{"formula": "elementary step Al(CH3)2Cl* → Al(CH3)Cl* + CH3* on IrAl(110) (Al/Ir termination) precovered with 2.9 PF3 per nm²", "case": "1.02 nm² of surface per periodic cell", "xc": "rev-vdW-DF2", "remark": "the saddle has no imaginary mode on a rigid slab", "Al-C distance in the transition state (breaking bond) [Å]": 3.90, "net Bader charge on the adsorbate in the transition state [e]": 0.23, "zero-point correction to the forward barrier [eV]": -0.07}
{"formula": "reaction Al(CH3CH(CH2)CH3)3* → Al(CH3CH(CH2)CH3)2* + CH3CH(CH2)CH3* on Al/Sc-terminated Al3Sc(111) precovered with 2.5 (Cp) per nm²", "case": "2.03 nm² of surface per periodic cell", "xc": "rev-vdW-DF2", "remark": "the surface itself rearranges", "Al-C distance in the transition state (breaking bond) [Å]": 2.78, "magnitude of the transition state's imaginary frequency (rigid slab) [cm-1]": 48, "net Bader charge on the adsorbate in the transition state [e]": -0.81, "zero-point correction to the forward barrier [eV]": 0.02}
{"formula": "reaction Al(C2H5)3* → Al(C2H5)2* + C2H5* on Al-terminated Al3Ti(110) precovered with 5.0 C2H5 per nm²", "case": "1.4 nm² of surface per periodic cell", "xc": "rev-vdW-DF2", "remark": "the layer rearranges into a higher form than its reference, and a lower one may exist; further bonds break past the saddle", "Al-C distance in the transition state (breaking bond) [Å]": 2.64, "magnitude of the transition state's imaginary frequency (rigid slab) [cm-1]": 106, "zero-point correction to the forward barrier [eV]": 0.08}